First-principles data

[PW6B95-D3(BJ)//ωB97X-D3(BJ)] entrance-channel complex of the gas-phase HfCl4 + CH3SH → Hf(CH3S)Cl3 + HCl protolysis, multiplicity = 1 (remark: not checked against measurements): relative enthalpy ΔH at 298 K (isolated reactants taken as zero) = -57.0 kJ/mol
[PBEsol] non-polar orthorhombic (Pbcn) HfO2 with Al on 3.12% of the cation sites and P on 3.12% of the cation sites, stress-free, one quasi-random Hf30AlPO64 cell (remark: not checked against measurements): shortest lattice parameter of the pseudocubic cell = 4.876 Å, second-longest pseudocubic lattice parameter = 5.146 Å, longest pseudocubic lattice constant = 5.647 Å
[PBEsol (partly with r2SCAN force constants) + T-matrix] zinc-blende InP, H_P center, charge state +2, H relaxed off-center (remark: not checked against measurements; the defect's scattering is probably a little low; a charged defect's resonance can depend on the cell's size): lowest resonance frequency in phonon scattering from the phase shifts, including broad resonances = 1.4 THz
[r2SCAN on PBEsol geometries] Mo in Im-3m, randomly distributed substitutional Ge on Mo sites, 6.0 for every 100 atomic sites of the perfect crystal: g(EF), electronic density of states per atom at the Fermi level = 0.53 states/(eV atom)
[r2SCAN] amorphous In-Zn oxide (In:Zn = 1:2), O atom (bonded to 2 In and 2 Zn; 2.41 Å from the defect) at interstitial H (charge -1; as H on metal; nearest metals Zn at 1.8 Å, In at 1.9 Å, In at 2.3 Å, Zn at 2.8 Å and Zn at 3.2 Å) (remark: not checked against measurements; a learned potential made the glass; usually not the lowest form at this charge; includes a lasting rearrangement of the glass; without the cell's charged background, about 0.2 eV higher per unit of positive charge; with the core hole its sign may differ): ΔEB(O 1s, initial state) with respect to the pristine-film O average = -0.28 eV, change in the atom's initial-state O 1s binding energy on introducing the defect = -0.29 eV
[transition-state theory on ωB97M-V//r2SCAN+rVV10] α-cristobalite SiO2(101) terminated by 4.9 non-geminal single silanol groups per nm², reaction O-Ni(dmamp)* + H2O → O-Ni(OH)* + Hdmamp (co-reactant's ligand exchange; following O-H* + Ni(dmamp)2 → O-Ni(dmamp)* + Hdmamp; the grafted Ni is bonded to one O and one OH of the surface; dmamp = 1-dimethylamino-2-methyl-2-propoxo), in-plane supercell area 1.63 nm² (remark: r2SCAN+rVV10 missed its lab check on barriers; a lower path may exist; a spin crossing wasn't calculated; the products lie above the transition state; the reference surface isn't in its lowest form; the reference surface relaxed to a lower form): log₁₀ of the first-order rate constant for reaction from the adsorbed state, in s⁻¹, at 100 °C = 7.3, log₁₀ of the first-order rate constant for reaction from the adsorbed state, in s⁻¹, at 200 °C = 8.5, log₁₀ of the first-order rate constant for reaction from the adsorbed state, in s⁻¹, at 300 °C = 9.3, log₁₀ of the first-order rate constant for reaction from the adsorbed state, in s⁻¹, at 400 °C = 9.8
[r2SCAN] wurtzite OZn in P6_3mc, Pd_Zn center, most stable geometry for each charge state (remark: not checked against measurements): lowest principal elastic dipole moment at charge 0 (positive sign: defect expands the lattice) = 2.7 eV, intermediate principal elastic dipole component, charge 0 (sign convention: positive = expansive) = 3.4 eV, largest principal value of the elastic dipole tensor in charge state 0 (positive for lattice expansion) = 8.0 eV
[r2SCAN] β-Ga2O3 in C2/m, Ga_i-C_O complex, most stable geometry for each charge state (remark: not checked against measurements): lowest diagonal component of the elastic dipole tensor in its principal axes, for charge state +3 and a Fermi level at the valence band edge (positive if it swells the crystal) = 15.3 eV, intermediate principal component of the defect elastic dipole in charge state +3, Fermi energy at the valence-band maximum, positive for a defect that expands the host = 25.2 eV, largest elastic dipole eigenvalue at charge +3, Fermi energy at the valence-band maximum (positive if the lattice expands) = 28.0 eV
[transition-state theory on rev-vdW-DF2//r2SCAN+rVV10] Ru(10-10) + 6.5 Cl nm⁻² (terrace), etch step *RuOCl + *Cl → RuOCl2(g) (the Ru is an adatom, and takes Cl from the terrace), 0.92 nm² slab cell (remark: not checked against measurements; its electronic state is in doubt; r2SCAN+rVV10's magnetism here may be an artefact; the products lie above the transition state; the saddle may be that of another motion): lg(k/s⁻¹) for passage over the barrier at 25 °C = 7.0, lg(k/s⁻¹) for passage over the barrier at 250 °C = 9.7, lg(k/s⁻¹) for passage over the barrier at 600 °C = 11.1
[HSE06 on r2SCAN+rVV10 geometries] ZnO:Sc with compensating cation vacancies, layered hexagonal with the layers fixed flat, cation-site fractions 12.5% Sc and 6.25% vacant, zero pressure, one Zn39Sc6O48 SQS (remark: not checked against measurements): VBM relative to wurtzite, aligned at the anions = -0.12 eV, lowest unoccupied level relative to that of the wurtzite phase, aligned at the anions = 0.03 eV
[HISS] near-interface Ge dangling-bond defect backed by one Ge and two Si at SiO2 on relaxed Si0.75Ge0.25(001), 0.9 Å into the Si0.75Ge0.25 from interface 1, total charge 0, reaction: Ge• + HCl → Ge-Cl + H (remark: one path at one site in one model; the released atom ends up bonded, not free; an end point may not be fully relaxed; the path dips below its start; not checked against measurements): energy change from the isolated neutral dangling bond and gaseous HCl to the initial state = 1.04 eV
[HSE06 on r2SCAN geometries] amorphous Ga-Zn oxide (Ga:Zn = 1:2), Zn atom (bonded to 3 O and 1 H; to 4 O without the defect; 1.75 Å from the defect) at an O vacancy holding one H (charge +1; as H on metal; the missing O was bonded to 1 Ga and 2 Zn; nearest metals Ga at 1.8 Å, Zn at 1.9 Å, Zn at 2.6 Å, Zn at 3.4 Å and Ga at 3.4 Å) (remark: such values missed their lab check; a learned potential made the glass): nuclear quadrupole coupling constant C_Q of ⁶⁷Zn = -11.8 MHz
[G0W0@ωB97X-D3(BJ)//ωB97X-D3(BJ)] gaseous AlMe2(OMe), name: methoxodimethylaluminium (remark: not checked against measurements): binding energy of the occupied level numbered 8 from the HOMO, degenerate sets counted once = 15.3 eV, binding energy of the occupied level numbered 9 from the HOMO, degenerate sets counted once = 16.1 eV, binding energy of the occupied level numbered 10 from the HOMO, degenerate sets counted once = 21.9 eV, binding energy of the occupied level numbered 11 from the HOMO, degenerate sets counted once = 22.0 eV, binding energy of the occupied level numbered 12 from the HOMO, degenerate sets counted once = 30.3 eV
[r2SCAN ΔSCF on r2SCAN+rVV10 geometries] bare Cu(100) surface, surface Cu atom (bonded to 8 Cu, and to C of the adsorbate; 0.1 Å above the adsorbate-free surface's top heavy atom; one of 2 alike) beside reacted MgCp2 (split into C5H5Mg (on Cu) and C5H5 (on Cu)), adsorbed at a surface density of 0.99 × 10¹⁴ per cm² (remark: its lab check passed, but had no case like this; other products may be lower): Cu 2p3/2 binding energy (referenced to the Fermi level, calibrated to one measured line) = 932.66 eV, XPS chemical shift of Cu 2p3/2 from the substrate component = -0.15 eV, initial-state part of BE(Cu 2p3/2) − BE(substrate Cu 2p3/2) = -0.31 eV, Cu 2p3/2 core-level shift from the substrate line (final-state part only) = 0.16 eV
[PBEsol on HSE06 geometries] anatase O2Ti in I4_1/amd, Mn_Ti center, charge state 0, S = 3/2, approximately D2d symmetry: summed spin population Σρ(Mn) = 2.65 electrons, summed spin population Σρ(O) = 0.24 electrons, summed spin population Σρ(Ti) = 0.12 electrons
[a collision-limit estimate on ωB97M(2)//PBE0-D3(BJ)] gas-phase reaction Hf(SiMe3)(OMe)3 → Hf(OMe)3 + SiMe3 (remark: not checked against measurements): upper-limit estimate of log10(k∞ / s⁻¹) at T = 200 °C = -10.0, upper-limit estimate of log10(k∞ / s⁻¹) at T = 300 °C = -4.9, upper-limit estimate of log10(k∞ / s⁻¹) at T = 400 °C = -1.2
[r2SCAN+rVV10] a shorted capacitor of polar (Pca21) Hf0.5Zr0.5O2 (001) between O-ended RuO2(100) electrodes, 8 cation planes thick, ordered alloy, rutile RuO2 strained to fit the film, abrupt single-domain model, polarization counted from cubic fluorite, with 1/2 O added and 1/2 H added for each outermost cation at its top interface, polarized away from the top interface (remark: not checked against measurements; the film became distorted at an interface): P⊥ (E = 0, mid-film structure, vs. cubic fluorite) = 33.0 μC/cm2, out-of-plane strain εzz in the middle of the film (vs. bulk at the same in-plane lattice constants) = 0.5 %, mean bulk cation–anion polar displacement along the out-of-plane direction = 0.29 Å
[r2SCAN] amorphous gallium zinc oxide with an atomic Ga:Zn ratio of 5:1, Ga atom (bonded to 6 O; 3.94 Å from the defect) at an O vacancy (charge +2; the missing O was bonded to 3 Ga; nearest metals Ga at 1.9 Å, Ga at 2.6 Å, Ga at 2.8 Å, Ga at 3.0 Å and Ga at 3.0 Å) (remark: not checked against measurements; a learned potential made the glass; includes a lasting rearrangement of the glass; without the cell's charged background, about 0.2 eV higher per unit of positive charge; with the core hole its sign may differ): ΔEB(Ga 1s, initial state) with respect to the pristine-film Ga average = -0.16 eV, change in the atom's initial-state Ga 1s binding energy on introducing the defect = 0.06 eV
[ωB97M-V//ωB97X-D3(BJ)] gas-phase reaction VOCl3 + N2H4 → VO(NH2NH)Cl2 + HCl (remark: this method missed its lab check on transition metals' reaction enthalpies): enthalpy change from reactants to products at 298 K = -22.3 kJ/mol, reaction Gibbs energy ΔrG at 100 °C and 1 bar = -15.4 kJ/mol, reaction Gibbs energy ΔrG at 200 °C and 1 bar = -13.7 kJ/mol, reaction Gibbs energy ΔrG at 300 °C and 1 bar = -12.3 kJ/mol, reaction Gibbs energy ΔrG at 400 °C and 1 bar = -11.0 kJ/mol
[HSE06 on r2SCAN geometries] amorphous In-Ga-Zn oxide (In:Ga:Zn = 1:3:6), O atom (bonded to 1 Ga and 3 Zn; 3.04 Å from the defect) at interstitial H (charge -1; as H on metal; nearest metals Zn at 1.7 Å, Zn at 1.9 Å, Zn at 2.0 Å, Zn at 3.1 Å and Zn at 3.4 Å) (remark: such values missed their lab check; a learned potential made the glass; usually not the lowest form at this charge; includes a lasting rearrangement of the glass; the sign means little, as η is near 1): nuclear quadrupole coupling constant C_Q of ¹⁷O = -2.13 MHz
[HSE06] monoclinic O2Zr in P2_1/c, La_Zr-Al_Zr complex, charge -1, spin 1/2, about C1 symmetry, nucleus: La with 7 O at 2.24 to 2.52 Å, part of the defect, 2.5 Å from the atom with the most spin (remark: this charge is never the stable one; the isotropic part lacks core polarization): ¹³⁹La A-tensor principal component (smallest in magnitude) = 58.6 MHz, middle eigenvalue of the ¹³⁹La hyperfine interaction tensor (ordered by absolute value) = 59.1 MHz, principal ¹³⁹La hyperfine coupling of largest magnitude = 117 MHz
[r2SCAN] diamond-cubic Ge in Fd-3m, O_i-N_Ge complex, at the measured lattice, charge -1, C1 symmetry, atom: the defect's N, with 3 Ge as neighbours: maximum eigenvalue of the atom's 3×3 on-site Hessian block (all other atoms frozen) = 21.3 eV/Å², second-largest eigenvalue of the single-atom Hessian (all other atoms frozen) = 15.9 eV/Å², minimum principal value of the onsite force-constant tensor Φii (all other atoms clamped) = 2.11 eV/Å²
[HSE06] diamond cubic Si in Fd-3m, Te_Si-Pt_Si complex, charge +1, spin 1/2, about Cs symmetry, nucleus: Pt with 3 Si at 2.32 to 2.33 Å and 1 Te at 2.59 Å, part of the defect and with the most spin: spin-up minus spin-down electron count in the atom's Voronoi cell = 0.231 electrons, PAW-sphere s spin population of the atom = -0.001 electrons, p-orbital spin population in the atom's PAW sphere = 0.029 electrons, integrated d spin density inside the atomic PAW sphere = 0.056 electrons
[r2SCAN] AlNi in Pm-3m, one-dimensional strain normal to (110), laterally clamped: separation of the nickel–aluminum neighbours most extended by the load at 0% applied tensile strain = 2.477 Å, separation of the nickel–aluminum neighbours most extended by the load at 1.2% applied tensile strain = 2.497 Å, separation of the nickel–aluminum neighbours most extended by the load at 3% applied tensile strain = 2.527 Å, separation of the nickel–aluminum neighbours most extended by the load at 6% applied tensile strain = 2.577 Å, separation of the nickel–aluminum neighbours most extended by the load at 9% applied tensile strain = 2.628 Å